formula	space group	case	method	result
PdCuSn6	R-3	-	PBEsol	elastic constant C33 69.34 GPa; elastic constant C44 20.81 GPa; Poisson's ratio (Hill average) 0.391; longitudinal speed of sound in a polycrystal 3.405 km/s; transverse speed of sound in a polycrystal 1.443 km/s; elastic Debye temperature 170.0 K
tetragonal BaYSe2H	P4/mmm	same cell size and shape as BaYSe2F	PBEsol	elastic constant C33 83.49 GPa; elastic constant C44 17.58 GPa; Poisson's ratio (Hill average) 0.245; longitudinal speed of sound in a polycrystal 4.178 km/s; transverse speed of sound in a polycrystal 2.428 km/s; elastic Debye temperature 269.5 K
hexagonal Sc3SnO2	P63/mmc	same cell size and shape as Sc3SnN2	r2SCAN	elastic constant C33 206.2 GPa; elastic constant C44 79.70 GPa; Poisson's ratio (Hill average) 0.239; longitudinal speed of sound in a polycrystal 6.442 km/s; transverse speed of sound in a polycrystal 3.770 km/s; elastic Debye temperature 504.7 K
tetragonal Sc2Ag2Cu2InSn	P-4m2	-	r2SCAN	elastic constant C33 125.3 GPa; elastic constant C44 61.65 GPa; Poisson's ratio (Hill average) 0.349; longitudinal speed of sound in a polycrystal 4.352 km/s
tetragonal SrMgAl3	I-4m2	-	HSE06	elastic constant C33 111.2 GPa; elastic constant C44 48.16 GPa; Poisson's ratio (Hill average) 0.192; longitudinal speed of sound in a polycrystal 6.160 km/s; transverse speed of sound in a polycrystal 3.804 km/s; elastic Debye temperature 435.7 K
tetragonal BaPbCoGe2	I4mm	-	HSE06	elastic constant C33 120.8 GPa; elastic constant C44 27.06 GPa; Poisson's ratio (Hill average) 0.294; longitudinal speed of sound in a polycrystal 3.769 km/s; transverse speed of sound in a polycrystal 2.036 km/s; elastic Debye temperature 240.8 K
rhombohedral Au3Cu2	R-3m	same cell size and shape as Pd3Cu2	PBEsol	elastic constant C33 411.0 GPa; elastic constant C44 40.33 GPa; Poisson's ratio (Hill average) 0.402; longitudinal speed of sound in a polycrystal 4.678 km/s; transverse speed of sound in a polycrystal 1.897 km/s; elastic Debye temperature 269.2 K
tetragonal Cu5PdNi2	I4/mmm	-	PBEsol	elastic constant C33 230.7 GPa; elastic constant C44 105.6 GPa; Poisson's ratio (Hill average) 0.343; longitudinal speed of sound in a polycrystal 5.316 km/s; transverse speed of sound in a polycrystal 2.600 km/s; elastic Debye temperature 385.3 K